Within HSE06 hybrid DFT, an O vacancy in amorphous InGaZnO4 (cooled at 270 K/ps) (168-atom sample no. 7) (remark: a learned potential made the glass; not checked against measurements; the RPA puts such levels lower in energy; corrected for the glass's own relaxation) is found to have a trap depth below E<sub>C</sub> of the (+2/0) level, with the energetically preferred site taken for each charge of -0.24 eV.